## (010)-oriented In₃NPAs surface (Cm, no. 8), 6.1 Å film
r2SCAN results
electron affinity χ: 4.29 eV

## (11-20)-oriented MgGaAlO₄ surface (R3m, no. 160), 4.7 Å film
MS2 results
electron affinity χ: 3.54 eV

## (100)-oriented GeSiN₂O surface (P2₁, no. 4), 4.8 Å film
PBE results
electron affinity χ: 4.23 eV

## SnO₂, 2D form
PBE results
electron affinity χ: 5.65 eV

## GaInSeTe (R3m, no. 160), 2D form, 2 layers
HSE06@PBE results
remark: doubtful
electron affinity χ: 4.24 eV

## MgCd2S3 (Pmn21), (100) surface, 6.1 Å film
WC results
electron affinity χ: 3.64 eV

## HfSSe, Vac_{Hf}⁰ center in a sheet, 36-atom cell
PBE results
electron affinity χ: 6.17 eV

## (001)-oriented rutile MgF₂ surface (P4₂/mnm, no. 136), 4.6 Å film
WC results
electron affinity χ: 1.82 eV

## Al2NP (R3m), (11-20) surface, 3.4 Å film
HSE06 results
electron affinity χ: 2.89 eV

## matlockite (PbFCl) (P4/nmm, no. 129), (100) surface, 8.1 Å film
PBEsol results
electron affinity χ: 2.96 eV

## WTeS (C2/m, no. 12), 2D form, 1 layer
rev-vdW-DF2 results
electron affinity χ: 3.67 eV

## ordered GaTe₀.₅Se₀.₅ (R3m, no. 160), 2D form, 1 layer
r²SCAN+D3(BJ) results
remark: doubtful
electron affinity χ: 3.62 eV